DFT results

* fourth transition state in the aqueous oxidation of the Cd-Te bond of Cd(OH)(H2O)2-TeH (a cluster model of CdTe) by Br2, 3 further explicit waters, etchant at 1 mol/L, multistep oxidation; at this point: Cd-Br forms and Cd-Te breaks: B3LYP-D4/C-PCM (remark: the vibrations don't confirm a saddle) d(Cd–Te) for the bond to the leaving group 3.677 Å, magnitude of the imaginary vibrational frequency 2 cm^-1, incipient Cd–Br bond length 2.718 Å, angle of the bond being formed to the leaving-group bond 53 °